Calculated properties

r²SCAN run on Pb2Ta15O32 in R-3 (remark: doubtful: the cell is unstable against strain in DFT) finished: GH = 31.85 GPa, isotropic Young's modulus in the Voigt–Reuss–Hill (VRH) scheme = 87.90 GPa, c11 = 238.9 GPa, c12 = 64.93 GPa, c13 = 81.77 GPa, c33 = 170.4 GPa
GGA-PBEsol run on trigonal intermetallic Ti₅Ni₇ in P3̄m1 finished: density of electronic states g(E) within roughly 0.4 eV on either side of the Fermi level = 1.248 states/eV per atom, GH = 79.16 GPa, isotropic Young's modulus in the Voigt–Reuss–Hill (VRH) scheme = 208.4 GPa, c11 = 325.8 GPa, c12 = 121.0 GPa, c13 = 123.6 GPa
AK13 run on monoclinic ordered In₂Al₂.₅Ga₀.₅As₄Bi in C2 finished: directional harmonic mean hole mass ⟨1/mh*⟩⁻¹ = 0.203 m₀
HSEsol run on tetragonal AgAlSe₂ (silver aluminum selenide) in P4₂/m, (101) facet, 12.9 Å thick finished: electron affinity (EA) = 3.16 eV
r²SCAN run on Ti8Ir2Ga in C2/m finished: closest atom–atom distance = 2.587 Å
SevenNet-l3i5 (machine-learned potential) run on Cd2GeAs4 in Pnma, V substituting for Cd, 1 in 8 finished: ΔE_sub = 0.60 eV
r²SCAN run on monoclinic Ag₂SiS₃ in Cc, Cd_{Ag} (site 1 of 2), site fraction 1/12 finished: total spin magnetic moment of the cell = 1 μB, largest atomic spin magnetic moment = 0.193 μB
LDA run on trigonal intermetallic MgYAl₄ in P3̄m1, (101̄0) facet, 14.3 Å thick finished: density of electronic states g(E) within roughly 0.2 eV on either side of the Fermi level = 0.561 states/eV per atom
HSE run on hexagonal intermetallic Y₃CuAl₅ in P6̄2m, (101̄0) facet, 12.0 Å thick finished: electron work function = 3.40 eV
LDA run on CdSiSbAs in I212121 (remark: doubtful: it includes the strain energy of another functional's geometry) finished: formation energy per atom = 0.03 eV atom⁻¹
GGA-PBEsol run on orthorhombic intermetallic TiPtPd in Pnma, Mg_{Ti}, site fraction 1/8 finished: lattice parameter a = 4.986 Å, lattice parameter b = 4.387 Å, c = 8.195 Å, doped-site bond distance d_avg, averaged over the 12 nearest neighbours = 2.791 Å, ΔV_atom/V_atom = 0.516 %
OFR2 run on Ga4B3As7 in Cm, neutral As vacancy (site 6 of 7), 42-atom cell, from the pure elements (remark: doubtful: it includes the strain energy of another functional's geometry) finished: formation enthalpy = 2.26 eV
GGA-PBEsol run on triclinic Ag₃Br₂Cl₂ in P1̄ finished: volume per atom = 23.5 Å3/atom
r²SCAN run on tetragonal intermetallic Ti₃Nb₂Ru₅ in P4/mmm finished: formation energy per atom = -0.61 eV atom⁻¹
r²SCAN run on rhombohedral Fe₄CoGe₂ (iron cobalt germanide) in R3̄m, Ge_{Fe}× (next to 1 Co, 9 Fe and 4 Ge), relative to the pure elements, supercell of 28 atoms finished: formation enthalpy = 1.06 eV
GGA-PBEsol run on monoclinic InBi₂O₄F in C2/m finished: directional harmonic mean hole mass ⟨1/mh*⟩⁻¹ = 1.277 m₀, GH = 27.40 GPa, isotropic Young's modulus in the Voigt–Reuss–Hill (VRH) scheme = 75.53 GPa, VRH Poisson's ratio = 0.378, speed of sound (longitudinal, polycrystalline) = 3.902 km/s
GGA-PBEsol run on orthorhombic Sc₂SiS in Cmcm, Ge_{Si}, site fraction 1/8 finished: ΔE_sub = 0.05 eV
GGA-PBEsol run on tetragonal Rh₂LaSi₂N in I4/mmm finished: c33 = 344.1 GPa, c44 = 69.32 GPa, VRH Poisson's ratio = 0.313, speed of sound (longitudinal, polycrystalline) = 6.182 km/s, isotropic aggregate VS = 3.227 km/s, Debye temperature (elastic) = 430.1 K
r²SCAN run on Cu2CdSnSe2Te2 in Fmm2, Ag substituting for Cu, 1 in 8 finished: ΔE_sub = 0.10 eV
GGA-PBEsol run on double perovskite OsCuSr₂O₆, (100) facet, 5.3 Å thick finished: surface energy σ = 0.62 J/m^2
r²SCAN run on monoclinic K₂Li₂PbO₄ (potassium lithium lead oxide) in C2/m, V_{Li}×, 27-atom supercell finished: average outward displacement of the defect's nearest neighbors = 0.140 Å, maximum atomic displacement in the host lattice = 0.212 Å
HSE run on orthorhombic Co₂N (cobalt nitride) in Pbcn, V_{Co}×, 24-atom host supercell, N-rich regime (remark: doubtful: it includes the strain energy of another functional's geometry) finished: formation enthalpy = 0.25 eV
r²SCAN run on tetragonal Cu₃AsS₄ in I4̄2m, I_{S}, site fraction 1/16 finished: density of electronic states g(E) within roughly 0.4 eV on either side of the Fermi level = 0.299 states/eV per atom
MACE-MPA-0 (machine-learned potential) run on C14 Laves phase Os₂Gd, (101̄0) facet, 13.7 Å thick finished: surface energy σ = 1.82 J/m^2
PET-MAD-S 1.6 (machine-learned potential) run on Hf5Ga in Cmmm, (010) surface, 19.6 Å film finished: surface energy σ = 2.16 J/m^2
HSE12s run on ZrCoSi in Pnma finished: density of electronic states g(E) within roughly 0.4 eV on either side of the Fermi level = 0.444 states/eV per atom
HSE run on rhombohedral ordered GeTe₀.₇₅Se₀.₂₅ in R3̄m (remark: doubtful: it includes the strain energy of another functional's geometry) finished: mixing energy relative to GeTe and GeSe in the R3̄m structure = 5.514 meV per atom
LDA run on hexagonal InGaS₃ (indium gallium sulfide) in P6₁, Ge_{Ga}, site fraction 1/6 (remark: doubtful: it includes the strain energy of another functional's geometry) finished: ΔE_sub = 1.90 eV
r²SCAN run on tetragonal ScSbTe in I4/mmm, V_{Sb}×, relative to the pure elements, supercell of 30 atoms (remark: doubtful) finished: formation enthalpy = -0.72 eV
r²SCAN run on orthorhombic intermetallic TiRh₂Al₈ in Immm, Ag_{Rh}, site fraction 1/6 finished: lattice parameter a = 3.947 Å, lattice parameter b = 7.516 Å, c = 11.48 Å, doped-site bond distance d_avg, averaged over the 10 nearest neighbours = 2.714 Å, ΔV_atom/V_atom = 1.287 %
HSE03 run on tetragonal intermetallic TiIrCoAl in P4mm, (110) facet, 8.5 Å thick finished: electron work function = 4.75 eV
rev-vdW-DF2 run on trigonal TiPtS₄ (titanium platinum sulfide) in P3̄m1, Ta_{Ti}, site fraction 1/4 finished: ΔE_sub = 0.78 eV